Calculated properties

r2SCAN+U+rVV10 run on Ba2VBr6 (space group P21/c) finished: Ba-site Vzz = -3.30 ×10²¹ V/m², asymmetry parameter of the electric field gradient at Ba = 0.94, absolute value of eQV_zz/h at the barium nucleus = 18.8 MHz, highest ν_NQR(Ba) = 10.7 MHz, V-site Vzz = 1.25 ×10²¹ V/m², asymmetry parameter of the electric field gradient at V = 0.92
r2SCAN+U run on Sr2CoO4 (space group P21/c) finished: Bader partial charge averaged over Sr sites = 1.62 e, Bader partial charge averaged over Co sites = 1.67 e, Bader partial charge averaged over O sites = -1.23 e
r2SCAN run on As₄Ni₇Ti₃ (space group No. 12) finished: Re(ε) at 633 nm = 2.8, imaginary part of the relative permittivity at 633 nm = 25
r2SCAN run on La5Cu (space group P4/mmm) finished: reflection dip wavelength λ_dip = 610 nm, reflectance at the dip minimum = 62 %
r2SCAN+U+rVV10 run on titanium oxybromide (space group No. 59) finished: electron mass parallel to the b-axis = 0.78 m₀, electron effective mass along the a axis = 10 m₀
HSE06 run on As₂Ba₂Zn (space group No. 72) finished: theoretical energy band gap = 1.17 eV
HSE06 run on PaPo₃Rb₂ (space group No. 12) finished: theoretical energy band gap = 2.44 eV
r2SCAN run on LiZnBO3 (space group P-1) finished: elastic stiffness C11 = 251 GPa, elastic stiffness C12 = 72.9 GPa, elastic stiffness C13 = 111 GPa, elastic stiffness C22 = 99.4 GPa, elastic stiffness C23 = 82.8 GPa, elastic stiffness C33 = 196 GPa
r2SCAN shifted to the HSE06 gap run on Cs₄F₅Tl (space group No. 79) finished: static index of refraction (electronic only) = 1.62, ion-clamped dielectric constant = 2.61, index of refraction at 589 nm = 1.64, birefringence Δn at long wavelengths = 0.003, birefringence (λ = 589 nm) = 0.003, Vd = 43
r2SCAN run on Ag₃BiMg₄ (space group No. 166) (remark: metallic, and in good metals electrons carry most of the heat) finished: B/G = 2.96, P-wave velocity VP = 3.52 km s⁻¹, vt = 1.70 km s⁻¹, mean sound speed = 1.91 km s⁻¹, Debye temp. = 207 K, amorphous limit of the lattice thermal conductivity = 0.51 W m⁻¹ K⁻¹
r2SCAN+rVV10 shifted to the HSE06 gap run on C₁₂H₁₂BrP (space group No. 12) finished: 589 nm refractive index for polarization 4° off the c-axis = 1.74, refractive index at 589 nm nearly normal to the bc plane = 1.90, index of refraction for b-polarized light (589 nm) = 1.98
r2SCAN+rVV10 run on NiTeSe4 (space group C2/m) finished: μ_0M_s = 0.023 T, P(EF) = 46 %
r2SCAN+rVV10 run on C₄H₁₆Fe₃N₄Se₄ (space group No. 15) finished: elastic stiffness C11 = 37.7 GPa, elastic stiffness C12 = 16.5 GPa, elastic stiffness C13 = 18.0 GPa, elastic stiffness C22 = 29.6 GPa, elastic stiffness C23 = 11.1 GPa, elastic stiffness C33 = 47.3 GPa
r2SCAN shifted to the HSE06 gap with spin–orbit coupling run on Al₃F₁₂Fr₂Li (space group No. 166) finished: static index of refraction (electronic only) = 1.47, ion-clamped dielectric constant = 2.17, index of refraction at 589 nm = 1.48, birefringence Δn at long wavelengths = 0.001, birefringence (λ = 589 nm) = 0.001, Vd = 100
r2SCAN+rVV10 run on AsGeTe₂Y₄ (space group No. 10) finished: elastic stiffness C11 = 133 GPa, elastic stiffness C12 = 35.0 GPa, elastic stiffness C13 = 47.7 GPa, elastic stiffness C22 = 132 GPa, elastic stiffness C23 = 47.8 GPa, elastic stiffness C33 = 115 GPa
r2SCAN run on CaSO4 (space group P6422) finished: average electron effective mass = 0.66 m₀
r2SCAN run on IrSe₆Ti₃ (space group No. 148) finished: free-carrier plasma frequency = 2.39 eV, Fermi velocity vF (rms) = 2.72 ×10⁵ m/s, product of resistivity and mean free path = 24.8 ×10⁻¹⁶ Ω m², ωp,min = 2.07 eV, ωp,max = 2.53 eV, ρ0λ along the best axis = 21.9 ×10⁻¹⁶ Ω m²
r2SCAN+U run on KNa2LiFe2Ti2Si8O24 (space group Cc) finished: magnetic moment = 0.20 μB per atom
r2SCAN run on NiRuP4 (space group P2/m) finished: average interband ε₂ between 800 and 2500 nm = 12
r2SCAN run on HfK₂O₅Ti (space group No. 36) finished: distance to the convex hull = 62 meV atom⁻¹, energy of cohesion = 5.97 eV per atom, density = 4.69 g cm⁻³, DFT+SOC formation energy = -2.974 eV per atom
r2SCAN+U run on F₅FeIn (space group No. 71) finished: mean local plus induced spin moment per Fe atom = 4 μ_B
r2SCAN run on La2Rh3ZnSn4 (space group P-4m2) finished: absorption cross section per particle volume (C_abs/V) for a small sphere immersed in water, 400 to 700 nm = 22 μm²/μm³, absorption cross section per particle volume (C_abs/V) for a small sphere immersed in water, 700 to 1350 nm = 7.0 μm²/μm³
r2SCAN run on Mg₂Na₁₄O₉ (space group No. 147) finished: number of 2p electrons per oxygen atom in filled states = 5.4, normalized first moment of the occupied O 2p projected density of states about the VBM = -0.73 eV
r2SCAN+rVV10 run on Se₃SnSr (space group No. 14) finished: Sr-site Vzz = -4.63 ×10²¹ V/m², asymmetry parameter of the electric field gradient at Sr = 0.32, absolute value of eQV_zz/h at the strontium nucleus = 34.2 MHz, highest ν_NQR(Sr) = 5.65 MHz, Sn-site Vzz = -7.67 ×10²¹ V/m², asymmetry parameter of the electric field gradient at Sn = 0.34